Calculated properties

With r²SCAN+rVV10, we obtain for monoclinic Ag2Ga2Te3Se (C2) an elastic constant C44 of 22.5 GPa, an elastic constant C55 of 14.7 GPa, an elastic constant C66 of 24.8 GPa, an elastic constant C15 of -7.5 GPa, an elastic constant C25 of 1.2 GPa and an elastic constant C35 of 4.8 GPa.

With r²SCAN+rVV10, we obtain for GeTe2 (C2/c) an absorption cross section per unit volume of a small sphere in water from 400 to 700 nm of 10 μm²/μm³ and an absorption cross section per unit volume of a small sphere in water from 700 to 1350 nm of 3.2 μm²/μm³.

With DFT-r2SCAN, we obtain for tetragonal Ni4Zn8In (I4/mmm) an absolute value of eQV_zz/h at the indium nucleus of 82.6 MHz and a highest pure quadrupole resonance frequency of indium of 13.8 MHz.

With DFT-r2SCAN, we obtain for Sr4Ag3Ga (Pmm2) a wavelength of the reflectance dip of 430 nm and a dip reflectivity R_dip of 45 %.

With r²SCAN+rVV10, we obtain for triclinic La6RuBr10 (P-1) a magnetization M of 0.00 μB per atom.

With DFT-r2SCAN, we obtain for monoclinic Sr2LuBiO6 (P2_1/c) a V_zz at the Sr nucleus of -4.97 ×10²¹ V/m², an EFG asymmetry parameter η at the Sr site of 0.20, an absolute value of eQV_zz/h at the strontium nucleus of 36.7 MHz, a highest pure quadrupole resonance frequency of strontium of 6.09 MHz, a V_zz at the Lu nucleus of 2.59 ×10²¹ V/m² and an EFG asymmetry parameter η at the Lu site of 0.48.

Calculations on tetragonal CsSn (I4_1/acd) with r²SCAN with spin–orbit coupling yield a SOC-induced valence-band spin splitting of 0.00 meV, a linear-in-k valence-band spin-splitting parameter of 0.00 eV Å, a conduction-band spin splitting of 0.00 meV and a linear spin-splitting coefficient of the conduction band of 0.00 eV Å.

With DFT-r2SCAN, we obtain for SrAuSn (C2/m) a plasma energy of 3.85 eV, a root-mean-square Fermi velocity of 6.27 ×10⁵ m/s, a ρ·λ of 22.3 ×10⁻¹⁶ Ω m², a lowest plasma frequency ω_p of 3.05 eV, a maximum plasma energy ħω_p of 4.34 eV and a ρλ along the most favorable axis of 17.3 ×10⁻¹⁶ Ω m².

With r²SCAN+U, we obtain for monoclinic NaCrZr2F11 (C2/m) a closest Zr–F contact distance of 1.95 Å, a closest Cr–F contact distance of 1.98 Å and a closest Na–F contact distance of 2.20 Å.

Calculations on orthorhombic La2Au5Al8Si2 (Cmmm) with DFT-r2SCAN yield an elastic constant C11 of 170 GPa, an elastic constant C12 of 86.4 GPa, an elastic constant C13 of 68.1 GPa, an elastic constant C22 of 171 GPa, an elastic constant C23 of 80.6 GPa and an elastic constant C33 of 172 GPa.

With r²SCAN+rVV10 shifted to the HSE06 gap, we obtain for monoclinic C6H6N4S2 (P2_1/c) a static refractive index n(0) of 1.98, an ε_∞ of 3.92, an index of refraction at 589 nm of 2.07, a long-wavelength Δn of 0.439, a double refraction for 589 nm light of 0.552 and a reciprocal dispersive power of 13.

With DFT-r2SCAN, we obtain for orthorhombic MgIr3 (Imm2) a real part of the relative permittivity at 633 nm of -5.9 and an imaginary relative permittivity (2nk) at 633 nm of 30.

Calculations on trigonal K2Ga2Sb2O7 (P-3m1) with r²SCAN shifted to the HSE06 gap yield a static refractive index n(0) of 1.78, an ε_∞ of 3.16, an index of refraction at 589 nm of 1.82, a long-wavelength Δn of 0.050, a double refraction for 589 nm light of 0.064 and a reciprocal dispersive power of 25.

Calculations on hexagonal CaYGa (P6_3/mmc) with DFT-r2SCAN yield an average volume per atom of 26.0 Å^3/atom.

Calculations on trigonal KLiPtCl6 (P312) with r²SCAN with spin–orbit coupling yield a SOC-induced valence-band spin splitting of 170 meV and a conduction-band spin splitting of 26 meV.

With DFT-HSE06, we obtain for orthorhombic BaCaTi2O6 (Amm2) a calculated E_g (direct) of 4.41 eV and a calculated E_g (with SOC) of 3.66 eV.

Calculations on monoclinic Y2AuSi (P2_1/m) with DFT-r2SCAN yield an average volume per atom of 23.4 Å^3/atom.

Calculations on monoclinic SrCuIn (C2/m) with DFT-r2SCAN yield a mean atoms-in-molecules (AIM) basin volume for Sr of 21.5 Å3, a mean atoms-in-molecules (AIM) basin volume for Cu of 22.1 Å3 and a mean atoms-in-molecules (AIM) basin volume for In of 34.5 Å3.

With r²SCAN+rVV10 shifted to the HSE06 gap, we obtain for rhombohedral RbLi2SbI6 (R-3) an ordinary refractive index at 589 nm of 2.37 and an index of refraction for c-polarized light (589 nm) of 2.26.

With DFT-HSE06, we obtain for Na4TbY3Te8 (R-3m) (remark: 4f levels left out) a calculated E_g (with SOC) of 1.51 eV.

With DFT-r2SCAN, we obtain for orthorhombic ErMgInS4 (Imma) an electron DOS mass m_de of 0.22 mₑ, a conduction-band effective DOS at 300 K of 2.5e+18 cm^-3, a CB1–CB2 separation of 1.01 eV, a hole effective mass m_p* of 1.1 mₑ, a hole DOS effective mass of 2.0 mₑ and a VB effective density of states at 300 K of 7e+19 cm^-3.

With DFT-r2SCAN, we obtain for orthorhombic Cu5Zn6 (Immm) a Cu 3d orbital occupancy per atom of 9.8, a copper 3d band centre (filled states only, Fermi level at zero) of -3.41 eV, a Zn 3d orbital occupancy per atom of 10 and a zinc 3d band centre (filled states only, Fermi level at zero) of -7.64 eV.

Calculations on CsKPtP2 (Cmcm) with r²SCAN+rVV10 yield an effective electron mass in the a direction of 0.51 mₑ, an electron effective mass along the b axis of 1.5 mₑ and an electron effective mass m_e* along the c direction of 2.2 mₑ.

Calculations on monoclinic NiV3O8 (C2) with r²SCAN+U yield an avg. Bader charge (Ni) of 1.44 e, an avg. Bader charge (V) of 2.27 e and an avg. Bader charge (O) of -1.03 e.